Computed values

zinc-blende AlP (F-43m), F on P's site, neutral, F relaxed off the site, like an interstitial beside a vacancy | PBEsol | F–Al distance for the 2 nearest Al atoms among the neighbors of F and of its initial site: 1.87 Å | F–Al stretching force constant for the 2 nearest Al atoms among the neighbors of F and of its initial site: 3.9 eV/Å² | fluorine–aluminum separation for the 3rd to 4th closest Al atoms in the combined coordination environment of F and its starting site: 3.07 Å | F–Al stretching force constant for the 3rd to 4th nearest Al among the neighbors of F and of its initial site: 0.2 eV/Å²
alpha-Al2O3 (R-3c), F on O's site, charge -1, F relaxed off the site, like an interstitial beside a vacancy | PBEsol | distance r(F–Al) to the 4th nearest Al (counting atoms neighbouring F or its site before relaxation): 2.91 Å | stretching constant k(F–Al) for the 4th nearest Al among atoms neighboring F or its starting site: 0.8 eV/Å²